First-principles data

OH-terminated amorphous HfO2 (6.7 OH nm⁻²), Mo(CO)6 adsorbed, 1.19 nm² supercell
functional: optB88-vdW//r²SCAN+rVV10
remark: not checked against measurements; one patch of a glass that a learned potential made
molecular adsorption energy (negative if bound): -0.83 eV